DFT results

compound, symmetry, functional, magnetization M [μB/atom]
Rb2CaNiH6, "Fm-3m, No. 225", DFT-r2SCAN, 0.00